Computed values

- (CH3)3CNH2 adsorbed on Mo(110) precovered with 8.0 Cl per nm², 1.12 nm² cell: r2SCAN+rVV10//rev-vdW-DF2 (remark: the same calculation in rev-vdW-DF2 missed its lab check on clean surfaces; the layer rearranges into a higher form than its reference, and a lower one may exist) surface binding energy of the adsorbate, E_b (negative if bound) -0.38 eV, ΔE_ads relative to the clean surface (positive = weaker adsorption) 1.11 eV
- Al(CH3CH(CH2)CH3)3 adsorbed on Al/Sc-terminated Al3Sc(111) precovered with 15.3 Al per nm², simulation cell of 2.03 nm² in the surface plane: rev-vdW-DF2 (remark: this method missed its lab check on clean surfaces; the surface itself rearranges; an adsorbed state may be short-lived) surface binding energy of the adsorbate, E_b (negative if bound) -1.25 eV, ΔE_ads relative to the clean surface (positive = weaker adsorption) 0.32 eV
- acetylacetone (enol) adsorbed on fluorinated MgO(111), with 13.1 bridging F per nm², 1.09 intact molecules per nm²: r2SCAN+rVV10 (remark: not checked against measurements) adsorption energy, negative when adsorption is favourable -0.49 eV
- Al(C2H5)I2 adsorbed on Al-terminated D023-ZrAl3(110): r2SCAN+rVV10//rev-vdW-DF2 (remark: the same calculation in rev-vdW-DF2 missed its lab check; some starts fell apart, so it may be short-lived) surface binding energy of the adsorbate, E_b (negative if bound) -2.28 eV, ΔE_form (ref. Al(s), CH₄(g), HI(g), H₂(g)) -2.74 eV
- Pt(MeCp)Me3 adsorbed on Si(100)-(2×1), with one NH2 and one H on each dimer, and every NH2 on the same side of the row, 0.85 intact molecules per nm²: rev-vdW-DF2//r2SCAN+rVV10 (remark: not checked against measurements) adsorption energy, negative when adsorption is favourable -0.59 eV
- RuF5 adsorbed on Al-terminated RuAl(100) precovered with 4.7 C2H5 per nm², 1.07 nm² cell: optB88-vdW//rev-vdW-DF2 (remark: the same calculation in rev-vdW-DF2 missed its lab check on clean surfaces; the layer rearranges into a higher form than its reference, and a lower one may exist; it may split as it lands) surface binding energy of the adsorbate, E_b (negative if bound) -8.12 eV, ΔE_ads relative to the clean surface (positive = weaker adsorption) 1.08 eV
- ZnEt2 adsorbed on chlorinated α-Al2O3(0001), with 5.1 terminal Cl and 5.1 bridging OH per nm², 0.73 intact molecules per nm²: HSE06-D3//r2SCAN+rVV10 (remark: not checked against measurements) adsorption energy, negative when adsorption is favourable -0.40 eV
- XeF₂ on the 2×1 Ge(100) surface, each dimer half OH- and half H-terminated, with the OH ends all on one side of the row, 0.78 intact molecules per nm²: ωB97M-V//r2SCAN+rVV10 (remark: not checked against measurements; at best metastable, as a reacted form is lower in r2SCAN+rVV10) adsorption energy, negative when adsorption is favourable -0.48 eV
- CO* on C-precovered Rh(211), 5.6 C nm⁻², simulation cell of 1.07 nm² in the surface plane: rev-vdW-DF2 (remark: this method missed its lab check on clean surfaces; the surface itself rearranges; the layer has a lower arrangement that the search missed) surface binding energy of the adsorbate, E_b (negative if bound) -2.17 eV, ΔE_ads relative to the clean surface (positive = weaker adsorption) 0.00 eV
- H₂ on Al-terminated NiAl(100): optB88-vdW//rev-vdW-DF2 (remark: the same calculation in rev-vdW-DF2 missed its lab check) surface binding energy of the adsorbate, E_b (negative if bound) -0.05 eV
- CH₃NH₂ on Al-terminated Ni₂Al₃(101̄1): rev-vdW-DF2 (remark: this method missed its lab check) surface binding energy of the adsorbate, E_b (negative if bound) -1.31 eV, E_f [CH₄(g)/NH₃(g)/H₂(g) reference] -0.27 eV
- pyridine adsorbed on α-cristobalite SiO2(101) with 4.9 OCH3 per nm², 0.61 intact molecules per nm²: HSE06-D3//r2SCAN+rVV10 (remark: not checked against measurements; distant slab atoms move, so it may depend on the cell's size) adsorption energy, negative when adsorption is favourable -0.46 eV
- SiH₄* on Ru(0001) bearing 3.1 pre-adsorbed N,N′-dimethylacetamidinate (Me-amd) ligands per nm², 1.59 nm² cell, Me-amd: N,N'-dimethylacetamidinate: RPBE//rev-vdW-DF2 (remark: the same calculation in rev-vdW-DF2 missed its lab check on clean surfaces; an adsorbed state may be short-lived; it may split as it lands) surface binding energy of the adsorbate, E_b (negative if bound) -0.29 eV
- NH2 adsorbed on β-Si3N4(0001) with 6.0 Si-H and 6.0 NH per nm², coverage 0.67 per nm², intact: RPBE-D3//r2SCAN+rVV10 (remark: not checked against measurements; at best metastable, as a reacted form is lower in r2SCAN+rVV10) adsorption energy, negative when adsorption is favourable -0.33 eV
- Sn(NMe2)4 adsorbed on a free monolayer of WSe2, 0.66 intact molecules per nm²: RPBE-D3//r2SCAN+rVV10 (remark: not checked against measurements) adsorption energy, negative when adsorption is favourable -0.86 eV
- acetylacetone (enol) adsorbed on TiN(111), with a full layer of F in the places of the next N, 1.08 intact molecules per nm²: rev-vdW-DF2 (remark: not checked against measurements; an idealized termination) adsorption energy, negative when adsorption is favourable -0.45 eV
- CHCCCH(ads) on Ir(100): optB88-vdW//rev-vdW-DF2 (remark: the same calculation in rev-vdW-DF2 missed its lab check) surface binding energy of the adsorbate, E_b (negative if bound) -4.83 eV, formation energy with CH₄(g) and H₂(g) as reference states 3.88 eV
- SiH2I2 adsorbed on Si-terminated NiSi2(111) precovered with 5.2 CH2CHCH2 per nm², 1.15 nm² cell: rev-vdW-DF2 (remark: this method missed its lab check on clean surfaces; the surface itself rearranges; the layer has a lower arrangement that the search missed; the search may have missed a lower arrangement of the layer) surface binding energy of the adsorbate, E_b (negative if bound) -0.53 eV, ΔE_ads relative to the clean surface (positive = weaker adsorption) 0.01 eV
- trisilylamine adsorbed on hydroxylated β-Ga2O3(010), with 5.8 terminal OH and 5.8 bridging OH per nm², 0.73 intact molecules per nm²: RPBE-D3//r2SCAN+rVV10 (remark: not checked against measurements) adsorption energy, negative when adsorption is favourable -0.63 eV
- SiMe2(NMe2)2 adsorbed on fluorinated bixbyite In2O3(111), with 3.4 bridging F per nm², 0.56 intact molecules per nm²: ωB97M-V//r2SCAN+rVV10 (remark: not checked against measurements; a bond of the surface opens) adsorption energy, negative when adsorption is favourable -1.59 eV
- CF₂ adsorbed on OH-terminated amorphous Ta₂O₅ (4.7 OH nm⁻²), 0.79 intact molecules per nm²: r2SCAN+rVV10 (remark: not checked against measurements; one small patch, and a learned potential made the glass; the surface is metastable, as it has a lower form; at best metastable, as a reacted form is lower in r2SCAN+rVV10; a bond of the surface opens) adsorption energy, negative when adsorption is favourable -1.42 eV
- Mo(CO)₆(ads) on Si-terminated t-MoSi₂(112) (Cl precoverage = 6.1 nm⁻²), simulation cell of 1.65 nm² in the surface plane: optB88-vdW//rev-vdW-DF2 (remark: the same calculation in rev-vdW-DF2 missed its lab check on clean surfaces; the surface itself rearranges; the search may have missed a lower arrangement of the layer; may include a further rebuilding of the surface) surface binding energy of the adsorbate, E_b (negative if bound) -0.72 eV
- PH₃ on H-covered Co(0001) (θ_H = 1 ML, fcc hollows), 1.19 intact molecules per nm²: r2SCAN+rVV10 (remark: not checked against measurements) adsorption energy, negative when adsorption is favourable -0.33 eV
- InMe3 adsorbed on GaAs(110), with one OH on each top Ga and one H on each top As, 0.74 intact molecules per nm²: HSE06-D3//r2SCAN+rVV10 (remark: not checked against measurements; the surface is metastable, as it has a lower form; at best metastable, as a reacted form is lower in r2SCAN+rVV10) adsorption energy, negative when adsorption is favourable -1.13 eV